First-principles data

Within r2SCAN+rVV10, the reaction Si-O + H2O → Si-OH + H-O of one molecule with one Si-O bond in amorphous SiO_x network with stoichiometry x = 1.5 (represented by Si44O66) (at one 1.63 Å bond picked for a low product, with the attacked Si bonded to 4 O, and the leaving O to 2 Si at an angle of 153° to the bond, at the transition state) (remark: the glass is a bond-switching model) is found to have an imaginary-mode wavenumber with the rest of the host held rigid of 735 cm⁻¹, a Si–O distance for the scissile bond (attacked to departing atom) of 2.01 angstrom, a distance from the molecule-derived O to the attacked Si site of 1.79 angstrom, a distance d(O–H) between the molecule's O and the H being transferred of 1.12 angstrom and an O(leaving)–H(transferred) distance of 1.32 angstrom. An O atom (bonded to 3 In; to 4 In without the defect; 3.98 Å from the defect) at an O vacancy holding two H (charge 0; as two H on metals; the missing O was bonded to 1 In, 1 Ga and 2 Zn; nearest metals Zn at 1.9 Å, Ga at 1.9 Å, Zn at 2.2 Å, In at 2.8 Å and Ga at 3.4 Å) in amorphous In-Ga-Zn oxide (In:Ga:Zn = 3:1:2) was studied in r²SCAN (remark: such values missed their lab check; a learned potential made the glass; the sign means little, as η is near 1), where its ¹⁷O C_Q equals -2.92 MHz and its EFG asymmetry parameter η equals 0.96. the fcc Cu(111) / ~10 Å melt-quenched W2C / fcc Cu(111) junction (lowest-energy of 3 small structures, listed bottom→top, close-packed directions aligned, lower and upper leads twinned) was studied in LAK + Landauer transport (remark: the same calculation in r2SCAN missed its lab check on sharp joins of pure metals; a learned potential made the glass), where its resistance-area product equals 2.40 fΩ m², its average electron reflection coefficient equals 72.8 % and its areal Landauer conductance equals 0.3029 ×10¹⁵ S/m². Within harmonic transition-state theory on optB88-vdW//rev-vdW-DF2, the reaction Ni(tmeda)Cl2* → NiCl2* + tmeda* on Si-terminated NiSi2(111) (tmeda: tetramethylethylenediamine) (remark: the same calculation in rev-vdW-DF2 missed its lab check on barriers; the path may rise further; a lower path, on which other bonds change too, may exist; it probably has a faster way to split; only an estimate, as no saddle converged) is found to have a log10 of the forward rate constant in s⁻¹ at 200 °C of 3.9, a log10 of the forward rate constant in s⁻¹ at 300 °C of 5.3, a log10 of the forward rate constant in s⁻¹ at 400 °C of 6.3, a log10 of the reverse rate constant in s⁻¹ at 300 °C, per site at unit coverages of -2.7 and a log10 of the reactive uptake coefficient per gas-surface collision at T = 300 °C of 0.0. (In, Nb)-codoped t-ZrO2 (P42/nmc) with dopants on 6.25% and 6.25% of cation sites, respectively (relaxed lattice parameters and positions (zero stress), one Zr28In2Nb2O64 SQS, no configurational averaging) was studied in r²SCAN (remark: not checked against measurements), where its tr(ε∞)/3 equals 5.09. dissociative ionization of gaseous AsCl by electron impact to give As + Cl⁺ + 2 e⁻ was studied in r2SCAN-D4//ωB97X-D3(BJ) (remark: not checked against measurements), where its thermochemical onset at 0 K equals 16.32 eV. Within harmonic transition-state theory on RPBE//rev-vdW-DF2, the bimolecular surface reaction of Zn(C2H5)2Cl and RuCl3 adsorbates to Ru(C2H5)Cl3 and Zn(C2H5)Cl adsorbates on the (0001) face of ruthenium (remark: only an estimate, as no saddle converged; a reactant or product has no intact minimum) is found to have a 200 °C forward rate constant per site at unit coverages, log10(k/s⁻¹) of 11.5, a 300 °C forward rate constant per site at unit coverages, log10(k/s⁻¹) of 11.7 and a 400 °C forward rate constant per site at unit coverages, log10(k/s⁻¹) of 11.8. Within rev-vdW-DF2//r2SCAN+rVV10, the reaction Al (adatom) + Ga (top layer) → Al (top layer) + Ga (adatom) (an adatom's exchange into the top layer) on unpassivated clean GaAs(110) surface (1.35 nm² simulation cell) (remark: not checked against measurements) is found to have an energy of the products relative to the reactants of -0.59 eV.